Simulation summary

- orthorhombic Mo2InGaO8 in No. 44, at 2.5 GPa: WC near-Fermi-level density of states (DOS, window half-width ≈ 0.4 eV) 0.367 states/eV per atom, degree of spin polarisation around EF 37.03 %, highest spin magnetic moment among all atomic sites 0.999 μB
- orthorhombic Zr6MnAu in No. 65: r2SCAN near-Fermi-level density of states (DOS, window half-width ≈ 0.4 eV) 0.974 states/eV per atom, ΔE relative to the I4/mmm configuration -45.57 meV/atom
- LuNi2TaO6 in R3: PBEsol+U highest spin magnetic moment among all atomic sites 1.769 μB
- tetragonal Sc4ZrNi5 in No. 123, +4.5% shear strain between [001] and [100]: PET-MAD-S 1.6 (machine-learned potential) strain energy 3.579 meV/atom, shear component of the stress tensor 1.666 GPa
- monoclinic SrCaN4 in No. 5, at 6 GPa: r2SCAN unit cell dimension a 6.291 Å, b-axis lattice constant 3.946 Å, lattice parameter c 6.516 Å, density ρ 3.891 g cm⁻³, mean NN distance 1.604 Å, shortest center-to-vertex distance in the N coordination polyhedron 1.234 Å
- cubic MoCr4Al in No. 216, +1.5% uniaxial strain along [110], other dimensions held: HSE06 computed band gap 0.00 eV
- Sn2HgSeTe2 in I4/mmm, on the lattice of Pb2HgSeTe2: AM05+U+SOC near-Fermi-level density of states (DOS, window half-width ≈ 0.2 eV) 0.253 states/eV per atom
- tetragonal Ru2PO5 in No. 141, on the lattice of Fe2PO5: PBEsol near-Fermi-level density of states (DOS, window half-width ≈ 0.4 eV) 0.192 states/eV per atom